Calculated properties

We ran HSE06 on the Si_Y–Ge_Y pair in cubic yttrium sesquioxide (space group Ia-3) (in its lowest form at each charge) (remark: its two charges lie on unlike sites or axes; not checked against measurements) and found that its transition level above valence band (0/-2) is 4.95 eV, its pressure coefficient of the transition level's height above the valence band (0/-2) is 41 meV/GPa and its pressure coefficient of the transition level's depth below the conduction band (0/-2) is -12 meV/GPa.